DFT results

a shorted capacitor of polar (Pca21) Hf0.5Zr0.5O2 (001) between Zr-ended ZrB2(0001) electrodes, 8 cation planes thick, ordered alloy, AlB2-type ZrB2 strained to fit the film, abrupt single-domain model, polarization counted from cubic fluorite, polarized from bottom to top, with one O moved from the film's outermost layer into the electrode at the top interface, one per 79 Å², neutral cell, planes counted from the interface that the polarization points away from
functional: r2SCAN+rVV10
remark: not checked against measurements; the moved atom left the layer that it was put in; the film became distorted at an interface
out-of-plane polar cation–anion displacement in cation layer 2: 0.25 Å
out-of-plane polar cation–anion displacement in cation layer 3: 0.27 Å
out-of-plane polar cation–anion displacement in cation layer 4: 0.27 Å
out-of-plane polar cation–anion displacement in cation layer 5: 0.27 Å
out-of-plane polar cation–anion displacement in cation layer 6: 0.27 Å
out-of-plane polar cation–anion displacement in cation layer 7: 0.21 Å